DFT results

compound, space group, functional, average atomic basin volume of calcium from Bader analysis [Å^3], average atomic basin volume of gold from Bader analysis [Å^3], average atomic basin volume of bismuth from Bader analysis [Å^3]
CaAu2Bi, Amm2, r2SCAN meta-GGA, 14.0, 27.6, 28.6